Calculated properties

PdAu, thin (11-20)-oriented layer, about 8 Å thick, with Zn for the outermost Au / PBEsol / mean distance to the nearest neighbour: 2.629 Å / distance from a replaced site to the nearest atom of the rest of the film: 2.582 Å
GaVC2 (P3m1), (11-20) surface, 6.7 Å film / PBEsol / mean distance to the nearest neighbour: 1.880 Å / distance between the film's outermost nuclei: 6.464 Å / shortest distance between two atoms: 1.364 Å
tetragonal NaAlGe (P4/nmm), (100) slab, 6.2 Å film / r2SCAN / mean distance to the nearest neighbour: 2.728 Å / distance between the film's outermost nuclei: 4.537 Å / shortest distance between two atoms: 2.468 Å
hexagonal YAuGe (P6_3mc), (11-20) slab, 9.0 Å film / PBE / mean distance to the nearest neighbour: 2.693 Å / distance between the film's outermost nuclei: 7.104 Å / shortest distance between two atoms: 2.612 Å
monoclinic Sb2S3 (C2/m), isolated sheet, 1 layer / PBE+D3(BJ) / mean distance to the nearest neighbour: 2.499 Å / height between the outermost atoms: 6.676 Å / lattice constant a: 3.780 Å / lattice constant b: 13.90 Å
B1 MgO, (001) slab, 10.5 Å film / PBEsol / mean distance to the nearest neighbour: 2.101 Å / distance between the film's outermost nuclei: 8.483 Å / shortest distance between two atoms: 2.090 Å
monoclinic ZrTiSe3Te (Pm), isolated sheet, 2 layers / PBE+D3(BJ) / mean distance to the nearest neighbour: 2.622 Å / height between the outermost atoms: 9.724 Å / mean spacing of the layers: 6.208 Å
BiMoN3 (P4mm), sheet, 1 layer / rev-vdW-DF2 / mean distance to the nearest neighbour: 1.962 Å / height between the outermost atoms: 3.506 Å / lattice constant a: 3.972 Å
β-MnO2, (001) slab, 7.1 Å film / PBEsol (remark: not the ground state) / mean distance to the nearest neighbour: 1.795 Å / distance between the film's outermost nuclei: 5.699 Å / shortest distance between two atoms: 1.750 Å
monoclinic WMoS2Se2 (Cm), isolated sheet, 2 layers / PBE+D3(BJ) / mean distance to the nearest neighbour: 2.444 Å / height between the outermost atoms: 9.661 Å / mean spacing of the layers: 6.267 Å
SrPd2Ge2 (I4/mmm), (100) surface, 4.4 Å film / r2SCAN / mean distance to the nearest neighbour: 2.582 Å / distance between the film's outermost nuclei: 2.513 Å / shortest distance between two atoms: 2.477 Å
kagome FeGe, (10-10) slab, 5.7 Å film / PBE / mean distance to the nearest neighbour: 2.428 Å / distance between the film's outermost nuclei: 4.364 Å / shortest distance between two atoms: 2.395 Å
tetragonal TaSiAs (P4/nmm), (100) slab, 5.2 Å film / r2SCAN / mean distance to the nearest neighbour: 2.585 Å / distance between the film's outermost nuclei: 3.490 Å / shortest distance between two atoms: 2.475 Å
α-TiO, (010) slab, 4.1 Å film / PBEsol / mean distance to the nearest neighbour: 2.018 Å / distance between the film's outermost nuclei: 2.458 Å / shortest distance between two atoms: 2.010 Å
Ag3In (C2/m), (100) surface, 15.1 Å film / PBE / mean distance to the nearest neighbour: 2.922 Å / distance between the film's outermost nuclei: 13.09 Å / shortest distance between two atoms: 2.870 Å
orthorhombic MnCo2Ni (Pmm2), (110) slab, 8.2 Å film / PBE / mean distance to the nearest neighbour: 2.425 Å / distance between the film's outermost nuclei: 6.745 Å / shortest distance between two atoms: 2.347 Å
rhombohedral Al5P3As2 (R3m), (11-20) slab, 7.9 Å film / PBE / mean distance to the nearest neighbour: 2.380 Å / distance between the film's outermost nuclei: 6.636 Å / shortest distance between two atoms: 2.335 Å
monoclinic TiGeSi (P2_1/c), (010) slab, 7.3 Å film / PBEsol / mean distance to the nearest neighbour: 2.502 Å / distance between the film's outermost nuclei: 6.346 Å / shortest distance between two atoms: 2.411 Å
rhombohedral VGe2Sb (R3m), (11-20) slab, 3.6 Å film / PBEsol / mean distance to the nearest neighbour: 2.414 Å / distance between the film's outermost nuclei: 2.876 Å / shortest distance between two atoms: 2.322 Å
rhombohedral PbCdSSe (R3m), (11-20) slab, 4.1 Å film / PBE / mean distance to the nearest neighbour: 2.594 Å / distance between the film's outermost nuclei: 2.315 Å / shortest distance between two atoms: 2.525 Å
rhombohedral ZrSiC2 (R3m), (11-20) slab, 6.6 Å film / PBEsol / mean distance to the nearest neighbour: 1.924 Å / distance between the film's outermost nuclei: 5.308 Å / shortest distance between two atoms: 1.822 Å
trigonal Ag2F (P-3m1), (11-20) slab, 4.3 Å film / LDA / mean distance to the nearest neighbour: 2.356 Å / distance between the film's outermost nuclei: 2.977 Å / shortest distance between two atoms: 2.296 Å
rhombohedral NaGdSSe (R3m), (11-20) slab, 8.1 Å film / PBEsol / mean distance to the nearest neighbour: 2.698 Å / distance between the film's outermost nuclei: 6.388 Å / shortest distance between two atoms: 2.602 Å
alpha-Zr (P6_3/mmc), (0001) slab, 15.4 Å film / PBEsol / mean distance to the nearest neighbour: 3.070 Å / distance between the film's outermost nuclei: 12.57 Å / shortest distance between two atoms: 3.027 Å